Computed values

K2CoO3 (space group Cmcm) by r²SCAN+U => abs(CQ) for Co 72.7 MHz, frequency of the uppermost Co NQR line 15.5 MHz
tetragonal double perovskite Sr2CaWO6 by r2SCAN meta-GGA => average atomic basin volume of strontium from Bader analysis 17.0 Å3, average atomic basin volume of calcium from Bader analysis 10.8 Å3, average atomic basin volume of tungsten from Bader analysis 8.4 Å3, average atomic basin volume of oxygen from Bader analysis 14.2 Å3
Bi3Te2Se (space group P-3m1, no. 164) by r²SCAN+rVV10 => electronic DOS at the Fermi energy 0.037 per eV per atom
NaVSe2 (space group R-3m, no. 166) by HSE06 hybrid DFT => calculated band gap 0.86 eV
C8H7BrN2 (space group P2_1/c, no. 14) by HSE06 hybrid DFT => calculated minimum vertical gap between the valence and conduction bands 3.81 eV, calculated fundamental gap including spin–orbit effects 3.81 eV
Ni15Ti4O24 (space group P-3m1, no. 164) by r²SCAN+U => nearest-neighbour Ti–O distance 1.83 Å, nearest-neighbour Ni–O distance 1.88 Å
BaPdScSe3 (space group Pnma, no. 62) by r²SCAN+rVV10 => elastic constant C11 76.2 GPa, elastic constant C12 38.3 GPa, elastic constant C13 37.9 GPa, elastic constant C22 87.4 GPa, elastic constant C23 33.0 GPa, elastic constant C33 86.5 GPa
Ba4N2F (space group R-3m, no. 166) by r²SCAN+rVV10 => real relative permittivity (n² − k²) at 633 nm 7.6, optical dielectric constant (imaginary part, 633 nm) 3.1
LiPdH2F8 (space group P-1, no. 2) by r²SCAN+rVV10 => E_form -1.71 eV atom⁻¹
CsRb3Np2Te6 (space group C2/m, no. 12) by r²SCAN+rVV10 => E_form -1.22 eV atom⁻¹
Hf4SnC3 (space group P63/mmc) by r2SCAN meta-GGA => nearest-neighbour Hf–C distance 2.23 Å, nearest-neighbour Hf–Sn distance 3.07 Å
Rb3NaTe2 (space group Ibam, no. 72) by r²SCAN+rVV10 => energy above the hull (EAH) 42 meV per atom, cohesive energy Ec 2.60 eV atom⁻¹, calculated density 3.51 g/cm3, SOC-corrected formation energy -1.156 eV atom⁻¹
Th6Mn23-type Y6Fe23 (space group Fm-3m, no. 225) by r2SCAN meta-GGA => electron population outside the atomic regions per formula unit 0.12
Sc4BiSbN (space group Cmcm) by r2SCAN meta-GGA => zz component of the Bi electric-field-gradient tensor in its principal axis system -4.24 ×10²¹ V/m², (Vxx − Vyy)/Vzz at the Bi site 0.26, abs(CQ) for Bi 43.3 MHz, frequency of the uppermost Bi NQR line 7.18 MHz, zz component of the Sb electric-field-gradient tensor in its principal axis system -3.10 ×10²¹ V/m², (Vxx − Vyy)/Vzz at the Sb site 0.14
Rb4VTe4 (space group P4_2/nmc, no. 137) by r²SCAN+rVV10 => per-atom electron population of the occupied Rb(4p) states 6.0, centre of gravity of the occupied Rb 4p states with respect to the top of the valence band -11.43 eV, per-atom electron population of the occupied V(3d) states 3.7, centre of gravity of the occupied V 3d states with respect to the top of the valence band -1.89 eV, per-atom electron population of the occupied Te(5s) states 1.8, centre of gravity of the occupied Te 5s states with respect to the top of the valence band -10.13 eV
Cr(NH3)2HP2O7·3H2O (space group P-1, no. 2) by r²SCAN+U+rVV10 => nearest-neighbour H–O distance 0.98 Å, nearest-neighbour N–H distance 1.02 Å, nearest-neighbour P–O distance 1.50 Å, nearest-neighbour Cr–O distance 1.95 Å